{"formula": "Be2P2S6", "sg": "C2/m", "xc": "r²SCAN+rVV10", "volume [Å3/atom]": 17.8}
{"formula": "HfSnO4", "sg": "Cmmm", "xc": "HSE06", "total magnetic moment per atom [μB/atom]": 0.00}
{"formula": "Mg2Pt2B", "sg": "P4/mbm", "case": "wavelength: 633, thickness: 10", "xc": "PBEsol", "lowest of the three principal plasma energies [eV]": 4.49, "reflectivity R(λ = 633 nm) [%]": 47, "plasmonic quality factor −ε1/ε2 at 633 nm": 0.00, "L* value": 73, "CIELAB a*": 2, "b* color value (+ yellow, − blue)": -5}
{"formula": "Ba3Rh(CN)3", "sg": "P63/m", "case": "temperature: 300", "xc": "Boltzmann equation in PET-OMat, on a structure that the potential relaxed and DFT didn't", "average κL at 300 K (MLIP, BTE) [W/m-K]": 1.43, "lattice thermal conductivity along the most conductive direction at 300 K from the Boltzmann transport equation with a machine-learned potential [W/m-K]": 1.81, "lattice thermal conductivity along the least conductive direction at 300 K (BTE, machine-learned potential) [W/m-K]": 1.24, "ratio of κL along the most conductive direction to that along the least conductive at 300 K (Boltzmann transport, ML interatomic potential)": 1.46, "κL,avg (300 K, isotopically pure, BTE, MLIP) [W/m-K]": 1.43, "MLIP-BTE average phonon linewidth normalized by frequency at 300 K [%]": 7.5}